Simulation summary

Compound; Functional; Remark; Result
appearance of Cl⁺ from gaseous AlCl3(PH3) under electron impact (co-products: AlCl2(PH3) + 2 e⁻); ωB97M-V//ωB97X-D3(BJ); not checked against measurements; thermodynamic threshold energy at 0 K 18.27 eV
reaction cyclo[C(C(C)(CH2))CH(O)CC(C)CHCH]* → CH2C(C)CCHCHC(C)CCHO* on Ru(0001); optB88-vdW//rev-vdW-DF2; not checked against measurements; reaction energy for separately adsorbed reactants and products -0.50 eV
L12 lanthanum tristannide; r2SCAN (VASP); "not checked against measurements; the lattice has imaginary phonons at 295 K in one or more functionals"; product of bulk resistivity and electron mean free path, ρ₀λ, for constant mean free path 9.11 ×10⁻¹⁶ Ω m²
reaction Ru(EtCp)2(g) + 1/3 Si3H8(g) → RuSi(s) + 2 cyclo[C(CHCH3)CHCHCHCH](g) + 7/3 H2(g); ωB97M(2) with measured sublimation enthalpies and rev-vdW-DF2's formation energy of the solid; the same calculation in ωB97M-V missed its lab check; ΔrH(298 K) 1.75 eV